Relaxed structures from a DFT study of interstitial F at the Ga core of the 30° Shockley partial in GaSb (F-43m)

They can include metastable forms and reference structures, such as a clean host or a free molecule. Learned potentials proposed many of the starting structures, and made any amorphous part.

The defect in the perfect supercell (FGa288Sb288, charge -1), relaxed in r2SCAN:
577
Lattice="22.5373 -21.2484 0 22.5373 21.2484 0 0 0 17.3492" pbc="T T T"
Sb 22.535 -18.594 0.001
Ga 25.039 -17.709 0.001
Sb 25.039 -15.054 0.002
Sb 17.529 -15.048 0.002
Ga 20.032 -14.165 0.002
Ga 27.542 -14.168 0.003
Sb 12.521 -11.507 0
Sb 20.032 -11.51 0.002
Sb 27.535 -11.513 0.007
Ga 15.025 -10.623 0.001
Ga 22.536 -10.627 0.002
Ga 30.037 -10.625 0.011
Sb 15.027 -7.968 0
Sb 22.531 -7.972 0.001
Sb 29.984 -7.968 0.035
Ga 10.021 -7.08 0.001
Ga 17.529 -7.083 0.001
Ga 25.033 -7.083 0.004
Sb 10.018 -4.425 0.001
Sb 17.53 -4.428 0.001
Sb 25.038 -4.428 0.004
Sb 32.535 -4.414 0.028
Sb 40.066 -4.422 0.011
Ga 5.008 -3.54 0
Ga 12.522 -3.54 0.001
Ga 20.035 -3.546 0.002
Ga 27.542 -3.541 0.008
Sb 5.009 -0.884 0.001
Sb 12.522 -0.885 0.001
Sb 20.037 -0.893 0.001
Sb 27.545 -0.885 0.004
Sb 42.569 -0.887 0
Sb 35.035 -0.822 0.034
Ga -0.002 -0.002 0
Ga 7.513 0.002 0.001
Ga 15.026 0.001 0.001
Ga 22.539 -0.001 0.001
Ga 30.048 0.004 0.008
Ga 37.558 0.012 0.01
Sb 7.513 2.657 0.001
Sb 15.027 2.655 -0.001
Sb 30.049 2.66 0.003
Sb 37.56 2.667 0.006
Ga 10.018 3.543 0.001
Ga 17.536 3.53 0.001
Ga 25.043 3.542 0
Ga 40.066 3.544 0.002
Ga 32.55 3.551 0.003
Sb 10.018 6.199 0.001
Sb 32.552 6.205 0
Ga 12.525 7.081 -0.001
Ga 27.546 7.084 -0.001
Ga 35.058 7.086 0.001
Sb 12.516 9.737 0.011
Ga 30.05 10.627 -0.001
Sb 30.057 13.283 -0.001
Ga 25.054 14.165 0
Sb 25.043 16.822 -0.001
Ga 20.035 17.704 -0.001
Ga 32.464 -7.074 0.069
Ga 35.019 -3.458 0.07
Ga 36.312 -7.084 2.116
Ga 21.282 -17.709 2.17
Sb 21.282 -15.053 2.171
Sb 28.798 -15.05 2.171
Ga 16.276 -14.163 2.171
Ga 23.786 -14.169 2.171
Sb 16.276 -11.508 2.17
Sb 23.783 -11.513 2.173
Sb 31.299 -11.507 2.175
Ga 11.27 -10.622 2.169
Ga 18.78 -10.624 2.171
Ga 26.285 -10.627 2.176
Ga 33.804 -10.619 2.179
Sb 11.276 -7.966 2.166
Sb 18.778 -7.969 2.17
Sb 26.261 -7.97 2.184
Sb 33.797 -7.962 2.184
Ga 13.778 -7.081 2.168
Ga 21.282 -7.088 2.171
Ga 28.753 -7.079 2.198
Sb 6.263 -4.425 2.168
Sb 13.775 -4.426 2.17
Sb 21.287 -4.434 2.169
Sb 28.784 -4.422 2.184
Sb 36.3 -4.42 2.184
Ga 8.766 -3.539 2.169
Ga 16.278 -3.541 2.17
Ga 23.789 -3.543 2.174
Ga 31.287 -3.531 2.191
Ga 38.808 -3.541 2.179
Sb 1.251 -0.887 2.169
Sb 8.766 -0.883 2.17
Sb 16.279 -0.886 2.169
Sb 23.791 -0.888 2.17
Sb 31.293 -0.874 2.183
Sb 38.81 -0.884 2.175
Ga 3.755 0 2.169
Ga 11.27 0.003 2.17
Ga 18.786 -0.008 2.169
Ga 26.294 0 2.173
Ga 33.786 0.041 2.198
Ga 41.316 -0.003 2.17
Sb 18.788 2.646 2.167
Sb 3.756 2.656 2.17
Sb 11.271 2.658 2.17
Sb 26.296 2.655 2.168
Sb 33.795 2.688 2.183
Sb 41.316 2.654 2.171
Ga 6.26 3.543 2.17
Ga 13.777 3.543 2.169
Ga 21.289 3.54 2.167
Ga 28.798 3.544 2.172
Ga 36.308 3.55 2.176
Sb 13.777 6.198 2.169
Sb 21.291 6.195 2.163
Sb 28.8 6.199 2.168
Sb 36.309 6.204 2.172
Ga 8.766 7.085 2.171
Ga 16.284 7.08 2.154
Ga 23.794 7.081 2.165
Ga 31.301 7.088 2.169
Sb 16.28 9.738 2.16
Sb 23.794 9.736 2.163
Sb 31.304 9.743 2.167
Ga 18.786 10.621 2.158
Ga 26.297 10.624 2.166
Sb 18.784 13.279 2.16
Sb 26.306 13.28 2.166
Ga 21.29 14.161 2.153
Ga 28.806 14.168 2.168
Sb 21.286 16.819 2.168
Ga 23.789 17.705 2.168
Sb 22.536 -18.595 4.339
Ga 25.039 -17.708 4.339
Sb 17.527 -15.052 4.339
Sb 25.04 -15.052 4.339
Ga 20.03 -14.167 4.339
Ga 27.545 -14.166 4.34
Sb 12.521 -11.505 4.339
Sb 20.029 -11.511 4.34
Sb 27.543 -11.51 4.342
Ga 15.025 -10.622 4.339
Ga 22.532 -10.627 4.342
Ga 30.047 -10.623 4.346
Sb 15.025 -7.967 4.339
Sb 22.524 -7.972 4.345
Sb 30.038 -7.966 4.343
Ga 10.028 -7.08 4.334
Ga 17.528 -7.083 4.339
Sb 10.02 -4.424 4.337
Sb 17.529 -4.428 4.339
Sb 25.036 -4.427 4.346
Sb 40.063 -4.43 4.344
Ga 20.036 -3.552 4.337
Ga 5.009 -3.541 4.337
Ga 12.523 -3.538 4.338
Sb 5.009 -0.884 4.338
Sb 12.523 -0.883 4.338
Sb 20.04 -0.901 4.332
Sb 27.541 -0.882 4.346
Sb 35.051 -0.875 4.343
Sb 42.568 -0.889 4.339
Ga 7.513 0.002 4.338
Ga 15.028 0.001 4.338
Ga 22.54 -0.003 4.338
Ga 37.559 0.001 4.345
Sb 7.514 2.658 4.339
Sb 15.028 2.656 4.337
Sb 22.542 2.652 4.335
Sb 30.047 2.662 4.345
Sb 37.56 2.658 4.342
Ga 10.019 3.545 4.339
Ga 17.534 3.538 4.331
Ga 25.045 3.54 4.337
Ga 40.064 3.541 4.34
Sb 10.02 6.201 4.339
Sb 17.534 6.192 4.323
Sb 25.047 6.195 4.333
Sb 32.55 6.212 4.343
Ga 12.526 7.087 4.34
Ga 20.038 7.083 4.33
Ga 27.549 7.083 4.336
Ga 35.057 7.088 4.341
Sb 12.524 9.743 4.344
Sb 20.035 9.738 4.33
Sb 27.551 9.739 4.334
Ga 15.033 10.622 4.331
Ga 22.539 10.622 4.329
Ga 30.053 10.627 4.336
Sb 15.027 13.279 4.266
Sb 22.544 13.278 4.322
Sb 30.066 13.283 4.331
Ga 17.534 14.159 4.331
Ga 25.047 14.165 4.33
Sb 25.043 16.821 4.337
Ga 20.031 17.701 4.339
Ga 22.534 21.245 4.338
Ga 25.022 -7.083 4.352
Ga 32.544 -7.082 4.355
Sb 32.549 -4.424 4.35
Ga 27.538 -3.538 4.352
Ga 35.054 -3.532 4.355
Ga 30.044 0.006 4.351
Ga 32.546 3.561 4.351
Ga 36.315 -7.086 6.412
Ga 21.283 -17.709 6.507
Sb 21.284 -15.052 6.507
Sb 28.799 -15.05 6.508
Ga 16.275 -14.165 6.508
Ga 23.788 -14.167 6.508
Sb 16.275 -11.509 6.508
Sb 23.787 -11.512 6.509
Sb 31.305 -11.506 6.511
Ga 11.269 -10.621 6.508
Ga 18.779 -10.625 6.509
Ga 26.291 -10.625 6.511
Sb 11.272 -7.966 6.507
Sb 18.776 -7.969 6.51
Sb 26.288 -7.969 6.511
Sb 33.805 -7.962 6.51
Ga 13.774 -7.082 6.507
Ga 21.278 -7.085 6.513
Ga 28.793 -7.084 6.516
Sb 6.264 -4.424 6.505
Sb 13.773 -4.427 6.507
Sb 21.284 -4.431 6.511
Sb 28.797 -4.427 6.515
Sb 36.304 -4.428 6.51
Ga 8.766 -3.538 6.506
Ga 16.277 -3.542 6.507
Ga 23.787 -3.542 6.513
Ga 31.304 -3.543 6.523
Ga 38.811 -3.549 6.518
Sb 1.251 -0.887 6.507
Sb 8.767 -0.882 6.506
Sb 16.278 -0.888 6.506
Sb 23.789 -0.886 6.51
Sb 31.301 -0.885 6.515
Sb 38.812 -0.89 6.511
Ga 3.754 0 6.507
Ga 11.271 0.004 6.507
Ga 18.788 -0.018 6.497
Ga 26.291 0.002 6.513
Ga 33.804 0.005 6.516
Ga 41.315 -0.004 6.509
Sb 18.793 2.631 6.488
Sb 3.756 2.656 6.507
Sb 11.272 2.659 6.507
Sb 26.293 2.657 6.51
Sb 33.803 2.662 6.51
Sb 41.317 2.653 6.507
Ga 6.26 3.543 6.507
Ga 13.777 3.546 6.507
Ga 21.289 3.539 6.501
Ga 28.796 3.545 6.512
Ga 36.308 3.543 6.511
Sb 13.778 6.2 6.508
Sb 21.291 6.194 6.497
Sb 28.798 6.201 6.508
Sb 36.309 6.2 6.508
Ga 8.768 7.087 6.51
Ga 16.287 7.079 6.492
Ga 23.794 7.081 6.498
Ga 31.299 7.092 6.511
Sb 16.28 9.734 6.503
Sb 23.795 9.736 6.497
Sb 31.302 9.746 6.508
Ga 11.275 10.63 6.518
Ga 18.785 10.622 6.502
Ga 26.297 10.624 6.5
Sb 18.787 13.28 6.503
Sb 26.321 13.28 6.486
Ga 21.293 14.159 6.492
Ga 28.817 14.169 6.495
Sb 21.285 16.817 6.507
Ga 23.787 17.704 6.506
Sb 17.552 6.145 8.633
Sb 15.001 13.297 8.562
Sb 22.595 13.277 8.632
Sb 22.536 -18.594 8.675
Ga 25.04 -17.707 8.675
Sb 17.528 -15.051 8.676
Sb 25.041 -15.052 8.676
Ga 20.032 -14.166 8.676
Ga 27.545 -14.165 8.676
Sb 12.52 -11.508 8.676
Sb 20.032 -11.51 8.677
Sb 27.546 -11.51 8.678
Ga 15.024 -10.623 8.677
Ga 22.536 -10.626 8.678
Ga 30.052 -10.624 8.682
Sb 15.024 -7.968 8.677
Sb 22.535 -7.971 8.678
Sb 30.051 -7.968 8.678
Ga 10.018 -7.08 8.675
Ga 17.526 -7.082 8.678
Ga 25.039 -7.084 8.68
Ga 32.562 -7.09 8.698
Sb 10.017 -4.425 8.675
Sb 17.528 -4.427 8.677
Sb 25.041 -4.428 8.68
Sb 32.56 -4.431 8.688
Sb 40.067 -4.445 8.679
Ga 5.008 -3.538 8.674
Ga 12.52 -3.54 8.675
Ga 20.033 -3.544 8.678
Ga 27.546 -3.542 8.683
Ga 35.068 -3.546 8.698
Sb 5.01 -0.883 8.675
Sb 12.521 -0.886 8.675
Sb 20.034 -0.89 8.675
Sb 27.546 -0.886 8.68
Sb 35.058 -0.886 8.678
Sb 42.569 -0.891 8.676
Ga 7.513 0.003 8.675
Ga 15.024 0.001 8.675
Ga 22.537 0 8.677
Ga 30.05 0 8.683
Ga 37.562 -0.002 8.681
Sb 7.514 2.659 8.675
Sb 15.026 2.654 8.675
Sb 22.537 2.655 8.674
Sb 30.05 2.657 8.679
Sb 37.562 2.656 8.678
Ga 10.018 3.546 8.676
Ga 17.543 3.505 8.652
Ga 25.04 3.544 8.676
Ga 32.553 3.546 8.679
Ga 40.065 3.541 8.676
Sb 10.022 6.201 8.677
Sb 25.041 6.199 8.673
Sb 32.553 6.202 8.677
Ga 12.528 7.089 8.681
Ga 20.037 7.082 8.662
Ga 27.544 7.086 8.675
Ga 35.057 7.085 8.677
Sb 12.538 9.744 8.68
Sb 20.035 9.738 8.673
Sb 27.546 9.741 8.673
Ga 15.051 10.638 8.682
Ga 22.54 10.622 8.662
Ga 30.048 10.63 8.675
Sb 30.053 13.284 8.673
Ga 17.525 14.136 8.682
Ga 25.08 14.167 8.651
Sb 25.044 16.823 8.674
Ga 20.03 17.699 8.681
Ga 22.534 21.247 8.676
Ga 21.284 -17.707 10.844
Sb 21.285 -15.051 10.844
Sb 28.8 -15.048 10.844
Ga 16.276 -14.166 10.844
Ga 23.789 -14.166 10.845
Sb 16.276 -11.51 10.845
Sb 23.789 -11.511 10.846
Sb 31.311 -11.506 10.847
Ga 11.268 -10.621 10.844
Ga 18.78 -10.624 10.845
Ga 26.293 -10.625 10.846
Sb 11.27 -7.966 10.844
Sb 18.779 -7.969 10.845
Sb 26.291 -7.969 10.847
Ga 13.772 -7.081 10.845
Ga 21.283 -7.085 10.846
Ga 28.797 -7.085 10.846
Ga 36.315 -7.085 10.786
Sb 6.259 -4.426 10.843
Sb 13.772 -4.426 10.845
Sb 21.286 -4.43 10.846
Ga 38.812 -3.554 10.848
Ga 8.762 -3.542 10.844
Ga 16.276 -3.54 10.845
Ga 23.789 -3.542 10.847
Sb 1.257 -0.878 10.843
Sb 8.762 -0.887 10.844
Sb 16.277 -0.885 10.844
Sb 23.79 -0.886 10.845
Sb 38.814 -0.894 10.847
Ga 3.759 0.006 10.844
Ga 11.265 -0.003 10.844
Ga 18.783 -0.003 10.844
Ga 26.294 0 10.847
Ga 33.808 0.003 10.846
Ga 41.316 -0.003 10.844
Sb 11.264 2.649 10.844
Sb 18.783 2.649 10.841
Sb 3.759 2.66 10.844
Sb 26.293 2.656 10.844
Sb 33.805 2.659 10.846
Sb 41.318 2.655 10.844
Ga 6.262 3.546 10.844
Ga 13.766 3.539 10.845
Ga 21.284 3.543 10.841
Ga 28.797 3.543 10.846
Ga 36.31 3.542 10.846
Sb 13.781 6.187 10.843
Sb 21.284 6.198 10.838
Sb 28.797 6.199 10.843
Sb 36.309 6.199 10.845
Ga 16.306 7.025 10.787
Ga 8.767 7.088 10.845
Ga 23.786 7.086 10.84
Ga 31.3 7.088 10.844
Sb 16.282 9.655 10.832
Sb 23.788 9.741 10.837
Sb 31.301 9.743 10.843
Ga 11.281 10.632 10.848
Ga 18.758 10.641 10.828
Ga 26.291 10.626 10.84
Sb 18.863 13.303 10.831
Sb 26.3 13.282 10.839
Ga 21.35 14.159 10.786
Ga 28.8 14.167 10.842
Sb 21.297 16.819 10.842
Ga 23.789 17.715 10.844
Sb 33.813 -7.962 10.868
Sb 28.8 -4.428 10.85
Sb 36.307 -4.434 10.868
Ga 31.307 -3.545 10.854
Sb 31.303 -0.886 10.85
Sb 15.658 12.833 11.983
Sb 22.54 -18.588 13.013
Ga 25.043 -17.704 13.013
Sb 17.528 -15.051 13.013
Sb 25.043 -15.049 13.013
Ga 20.032 -14.166 13.013
Ga 27.547 -14.163 13.013
Sb 12.52 -11.507 13.012
Sb 20.032 -11.511 13.013
Sb 27.547 -11.508 13.015
Ga 15.024 -10.623 13.013
Ga 22.536 -10.626 13.014
Ga 30.052 -10.622 13.013
Sb 15.025 -7.967 13.013
Sb 22.534 -7.971 13.013
Sb 30.045 -7.966 13.018
Ga 10.018 -7.081 13.012
Ga 17.528 -7.082 13.013
Ga 25.037 -7.084 13.014
Ga 32.55 -7.081 13.033
Sb 10.017 -4.425 13.012
Sb 17.529 -4.427 13.013
Sb 25.041 -4.428 13.015
Sb 32.551 -4.425 13.03
Sb 40.062 -4.407 13.032
Ga 5.006 -3.541 13.012
Ga 12.52 -3.54 13.013
Ga 20.034 -3.544 13.013
Ga 27.546 -3.542 13.017
Ga 35.055 -3.537 13.033
Sb 5.007 -0.886 13.013
Sb 12.521 -0.885 13.013
Sb 20.035 -0.89 13.012
Sb 27.546 -0.886 13.015
Sb 35.054 -0.88 13.017
Sb 42.577 -0.882 13.01
Ga 0.002 0.006 13.012
Ga 7.51 -0.001 13.013
Ga 15.025 0.001 13.013
Ga 22.538 0 13.013
Ga 30.051 0.001 13.017
Ga 37.561 -0.001 13.013
Sb 7.51 2.653 13.013
Sb 15.027 2.655 13.011
Sb 22.538 2.655 13.01
Sb 30.049 2.657 13.014
Sb 37.561 2.656 13.014
Ga 10.012 3.538 13.013
Ga 17.535 3.534 13.014
Ga 25.041 3.543 13.012
Ga 32.552 3.547 13.013
Ga 40.065 3.541 13.013
Sb 10.016 6.191 13.011
Sb 17.531 6.18 12.994
Sb 25.041 6.199 13.008
Sb 32.552 6.203 13.012
Ga 12.518 7.085 13.01
Ga 20.028 7.085 13.006
Ga 27.544 7.085 13.011
Ga 35.057 7.085 13.013
Sb 12.501 9.737 13.032
Sb 20.031 9.741 12.992
Sb 27.546 9.741 13.009
Ga 15.017 10.558 13.03
Ga 22.533 10.629 13.006
Ga 30.048 10.628 13.011
Sb 22.554 13.284 12.994
Sb 30.053 13.283 13.011
Ga 17.591 14.195 13.029
Ga 25.05 14.163 13.013
Sb 25.042 16.821 13.01
Ga 20.03 17.71 13.01
F 36.566 -7.255 13.715
Ga 21.285 -17.706 15.181
Sb 21.285 -15.05 15.182
Sb 28.796 -15.053 15.183
Ga 16.276 -14.165 15.181
Ga 23.789 -14.166 15.182
Sb 16.276 -11.509 15.181
Sb 23.788 -11.511 15.182
Sb 31.288 -11.512 15.19
Ga 11.268 -10.622 15.181
Ga 18.78 -10.624 15.182
Ga 26.292 -10.624 15.183
Ga 33.79 -10.626 15.202
Sb 11.271 -7.966 15.18
Sb 18.779 -7.969 15.181
Sb 26.284 -7.968 15.184
Ga 13.774 -7.081 15.181
Ga 21.283 -7.085 15.181
Ga 28.787 -7.082 15.184
Sb 6.262 -4.425 15.18
Sb 13.773 -4.426 15.182
Sb 21.285 -4.43 15.182
Sb 28.794 -4.426 15.189
Ga 8.764 -3.539 15.181
Ga 16.277 -3.541 15.182
Ga 23.789 -3.542 15.183
Ga 31.298 -3.538 15.196
Ga 38.81 -3.526 15.202
Sb 1.252 -0.886 15.181
Sb 8.765 -0.884 15.181
Sb 16.278 -0.887 15.181
Sb 23.79 -0.887 15.181
Sb 31.299 -0.881 15.189
Sb 38.811 -0.872 15.19
Ga 3.755 0 15.182
Ga 11.269 0.002 15.182
Ga 18.785 -0.007 15.182
Ga 26.294 0 15.183
Ga 33.802 0.011 15.184
Ga 41.319 0.002 15.179
Sb 18.787 2.644 15.181
Sb 3.755 2.655 15.182
Sb 11.27 2.656 15.181
Sb 26.294 2.656 15.18
Sb 33.802 2.666 15.183
Sb 41.319 2.658 15.182
Ga 6.259 3.541 15.182
Ga 13.775 3.544 15.18
Ga 21.287 3.541 15.179
Ga 28.797 3.544 15.182
Ga 36.309 3.544 15.182
Sb 13.777 6.198 15.178
Sb 21.286 6.196 15.173
Sb 28.798 6.2 15.179
Sb 36.309 6.2 15.181
Ga 8.763 7.081 15.18
Ga 16.29 7.066 15.173
Ga 23.788 7.084 15.176
Ga 31.3 7.088 15.18
Sb 16.285 9.713 15.19
Sb 23.791 9.74 15.173
Sb 31.302 9.743 15.179
Ga 18.783 10.623 15.165
Ga 26.294 10.625 15.178
Sb 18.808 13.281 15.19
Sb 26.306 13.281 15.18
Ga 21.306 14.16 15.173
Ga 28.805 14.168 15.181
Sb 21.285 16.819 15.177
Ga 23.787 17.705 15.179
Sb 33.674 -7.972 15.266
Sb 36.268 -4.3 15.268
Ga 36.068 -6.91 15.42
Sb 22.54 2.654 17.347
Sb 17.539 6.182 17.341
Sb 25.043 6.197 17.344
Ga 20.038 7.082 17.344
Sb 20.036 9.737 17.337
Sb 27.548 9.74 17.346
Ga 15.023 10.613 17.34
Ga 22.54 10.621 17.344
Sb 15.033 13.274 17.308
Sb 22.556 13.278 17.341
Ga 17.539 14.171 17.339
